Si, In_Si defect, charge 0, spin 1/2, about Cs symmetry, nucleus: Si with 4 Si at 2.33 to 2.36 Å, 2.33 Å from the atom with the most spin
functional: DD-PBE0 on HSE06 geometries
remark: the cell is far too small for this state
net spin on the atom (in its Voronoi cell): 0.014 electrons

beta-Si3N4 (space group P63/m, no. 176), N_Si defect, charge -2, spin 1/2, about C1 symmetry, nucleus: Si with 4 N at 1.73 to 1.78 Å, 2.76 Å from the atom with the most spin
functional: PBEsol on HSE06 geometries
net spin on the atom (in its Voronoi cell): 0.022 electrons